First-principles data

[PBEsol at r2SCAN's lattice] β-silicon nitride in #176, C substituting for Si paired with Ti substituting for Si (CSi–TiSi), charge -2, C1 symmetry, local vibrational mode: the highest of 2 found about its light atoms, mainly a stretch of N-C (remark: the ground state's spin is unsure; the defect has a further local mode, which wasn't calculated; further local modes may be missing): harmonic wavenumber = 1208 cm-1
[RPBE at r2SCAN's lattice] silicon, B substitutional paired with a Pt substitutional (BSi–PtSi), charge +1, C3v symmetry, local vibrational mode: the only one, 2-fold degenerate: harmonic wavenumber (64-site cell, one k-point) = 609 cm-1
[rev-vdW-DF2] (101) surface of α-cristobalite SiO2 with 4.9 NH2 groups per nm², band of the antisymmetric deformation of CH3 bonded to Si (6 modes per cell) at the reacting site after the step N-H* + SiMe3(NMe2) → N-SiMe3* + HNMe2, cell area 1.6 nm² (remark: such values missed their lab check in r2SCAN+rVV10; one of several forms of this termination; the product may have lower forms): harmonic wavenumber (intensity-weighted mean) = 1409 cm-1
[PBEsol at r2SCAN's lattice] monoclinic hafnium oxide in #14, C substituting for O paired with Zr substituting for Hf (CO–ZrHf), charge +4, at a 3-fold site of O, C1 symmetry, local vibrational mode: the 2nd highest of 3, mainly a stretch of O-C (remark: its lab check passed, but had no case like this): harmonic wavenumber = 1181 cm-1
[PBEsol at r2SCAN's lattice] 4H-silicon carbide, Si vacancy paired with H in an interstitial position (V_{Si}–H_{i}), 4H polytype, charge -2, C1 but nearly Cs symmetry, local vibrational mode: the 2nd highest of 3, a bend or wag of H across its bond to C: harmonic wavenumber = 986 cm-1
[DFT-r2SCAN] alpha-alumina in #167, H in an interstitial position paired with a native O interstitial (H_{i}–O_{i}), charge -1, C1 symmetry, local vibrational mode: the 2nd highest of 5, a bend or wag of H across its bond to O: harmonic wavenumber = 1270 cm-1, harmonic wavenumber (80-site cell, one k-point) = 1287 cm-1, harmonic wavenumber (¹⁸O in place of ¹⁶O at an O 0.99 Å from the defect's H) = 1268 cm-1